DFT results

1. NbMoGe2 (Imm2, no. 44): LDA density of states within about 0.2 eV of the Fermi level 0.665 states/eV per atom, mean Fermi velocity 2.973 10⁵ m/s
2. Ca2HgPb (Fm-3m), on the lattice of Ca2HgGe: LDA density of states within about 0.2 eV of the Fermi level 0.233 states/eV per atom, mean Fermi velocity 4.907 10⁵ m/s
3. BCl (P42/nmc), at 2 GPa: HSE06+D3 computed smallest direct gap 4.165 eV
4. BaPdZn2Al (Imm2), at 2 GPa: PET-MAD-S 1.6 (machine-learned potential) (remark: without LO-TO splitting) top optical phonon 283 cm-1
5. CuAu-ordered GaAlN2, [100], [001] shear strain component = +3.38%: HSEsol computed smallest direct gap 4.054 eV
6. BaGeP2 (I-42d, no. 122): SevenNet-0 (machine-learned potential) lowest optical phonon at the zone centre (negative if imaginary) 42.72 cm⁻¹
7. InGaTeS5 (P1, no. 1): HSE06 lowest optical phonon at the zone centre (negative if imaginary) 39.71 cm⁻¹
8. In3AlN3P (Cm, no. 8): r²SCAN (remark: without LO-TO splitting) top optical phonon 644 cm-1